{"compound": "α-AlF3 (11-20)", "system": "ligand transfer F* + Si(CH3)4 → CH3* + SiF(CH3)3, which hands CH3 to a top Al atom (originally bonded to 5 F), 1.39 nm² slab cell", "method": "RPBE//r²SCAN+rVV10", "remark": "not checked against measurements", "energy of the deepest minimum found relative to the separated reactants [eV]": -0.22, "reaction energy from the most stable bound state found to the separated products [eV]": 0.48}
{"compound": "amorphous HfO2 with 6.7 F per nm²", "system": "ligand transfer F* + SiHCl(CH3)2 → Cl* + SiHF(CH3)2, which hands Cl to a top Hf atom (originally bonded to 5 F and 1 O), 1.19 nm² cell", "method": "HSE06-D3(BJ)//r²SCAN+rVV10", "remark": "not checked against measurements; one patch of a glass that a learned potential made; the surface is metastable, as it has a lower form", "energy of the deepest minimum found relative to the separated reactants [eV]": -1.35, "reaction energy from the most stable bound state found to the separated products [eV]": 1.19}
{"compound": "fivefold site of ScF3(100)", "system": "ligand transfer F* + HBr → Br* + HF, which hands Br to a top Sc atom (originally bonded to 5 F), 1.62 nm² slab cell", "method": "HSE06-D3(BJ)//r²SCAN+rVV10", "remark": "not checked against measurements", "energy of the deepest minimum found relative to the separated reactants [eV]": -1.33, "reaction energy from the most stable bound state found to the separated products [eV]": 1.25}
{"compound": "(110)-oriented ZnF2 surface", "system": "ligand transfer F* + Al(CH3)3 → CH3* + AlF(CH3)2, which hands CH3 to a top Zn atom (originally bonded to 5 F), 1.65 nm² slab cell", "method": "HSE06-D3(BJ)//r²SCAN+rVV10", "remark": "not checked against measurements", "energy of the deepest minimum found relative to the separated reactants [eV]": -1.99, "reaction energy from the most stable bound state found to the separated products [eV]": 2.13}
{"compound": "InF3(01-12)", "system": "ligand transfer F* + Al(C2H5)3 → C2H5* + AlF(C2H5)2, which hands C2H5 to a top In atom (originally bonded to 6 F), 1.17 nm² cell", "method": "HSE06-D3(BJ)//r²SCAN+rVV10", "remark": "not checked against measurements", "energy of the deepest minimum found relative to the separated reactants [eV]": -3.23, "reaction energy from the most stable bound state found to the separated products [eV]": 2.57}
{"compound": "non-crystalline HfF4", "system": "ligand transfer F* + SiCl2(CH3)2 → Cl* + SiFCl(CH3)2, which hands Cl to a top Hf atom (originally bonded to 6 F), 1.39 nm² slab cell", "method": "HSE06-D3(BJ)//r²SCAN+rVV10", "remark": "not checked against measurements; one site of one small amorphous model", "energy of the deepest minimum found relative to the separated reactants [eV]": -1.26, "reaction energy from the most stable bound state found to the separated products [eV]": 0.99}
{"compound": "MgF2(110)", "system": "ligand transfer F* + SiCl3(CH3) → Cl* + SiFCl2(CH3), which hands Cl to a top Mg atom (originally bonded to 5 F), 1.58 nm² cell", "method": "RPBE//r²SCAN+rVV10", "remark": "not checked against measurements", "energy of the deepest minimum found relative to the separated reactants [eV]": -0.08}